Computed values

beta-silicon nitride, substitutional gold impurity at the silicon site (AuSi), charge 0, spin 1/2, about C1 symmetry, nucleus: Si with 4 N at 1.69 to 1.74 Å, 1.69 Å from the atom with the most spin, the higher in isotropic coupling's size of 2 such / r2SCAN on HSE06 geometries (remark: the ground state is unsure; the isotropic part lacks core polarization) / ²⁹Si a_iso: 13.9 MHz / anisotropic part b of the silicon-29 hyperfine interaction (where A∥ = a + 2b): -1.24 MHz
alpha-quartz silicon dioxide, substitutional copper impurity at the silicon site (CuSi), charge -2, spin 1/2, about C2 symmetry, nucleus: Si with 4 O at 1.59 to 1.62 Å, 5.94 Å from the atom with the most spin, mean of 2 alike / r2SCAN on HSE06 geometries (remark: the isotropic part lacks core polarization) / ²⁹Si a_iso: -0.84 MHz / anisotropic part b of the silicon-29 hyperfine interaction (where A∥ = a + 2b): -0.13 MHz
diamond cubic Si (Fd-3m), Sb on Si's site next to interstitial Si, charge 0, spin 1/2, about Cs symmetry, nucleus: Si with 4 Si at 2.35 to 2.41 Å, 3.21 Å from the atom with the most spin, mean of 2 alike / r2SCAN on HSE06 geometries (remark: the isotropic part lacks core polarization) / ²⁹Si a_iso: -78.4 MHz / anisotropic part b of the silicon-29 hyperfine interaction (where A∥ = a + 2b): -1.81 MHz
zinc-blende Si0.5Ge0.5, substitutional copper impurity at the silicon site (CuSi), an ordered alloy, charge -2, spin 1/2, about Cs symmetry, nucleus: Si with 4 Ge at 2.40 to 2.41 Å, 6.12 Å from the atom with the most spin, mean of 2 alike / r2SCAN on HSE06 geometries (remark: the isotropic part lacks core polarization) / ²⁹Si a_iso: -9.75 MHz / anisotropic part b of the silicon-29 hyperfine interaction (where A∥ = a + 2b): -1.69 MHz
4H-SiC (P63mc), vacancy of C next to a vacancy of C, 4H polytype, charge -1, spin 1/2, on the quasi-cubic site of C and the quasi-cubic site of C, about C1 symmetry, nucleus: Si with 2 C at 2.14 to 2.16 Å and 3 Si at 2.33 to 2.45 Å, 3.91 Å from the atom with the most spin / DD-PBE0 on HSE06 geometries (remark: the isotropic part lacks core polarization) / ²⁹Si a_iso: -77.7 MHz / anisotropic part b of the silicon-29 hyperfine interaction (where A∥ = a + 2b): -1.08 MHz
Si2N2O (Cmc21), B on Si's site next to interstitial H, charge +1, spin 1/2, about C1 symmetry, nucleus: Si with 1 O at 1.61 Å and 3 N at 1.70 to 1.82 Å, 1.82 Å from the atom with the most spin / hybrid DFT (HSE06) (remark: the isotropic part lacks core polarization) / ²⁹Si a_iso: 25.8 MHz / anisotropic part b of the silicon-29 hyperfine interaction (where A∥ = a + 2b): 0.39 MHz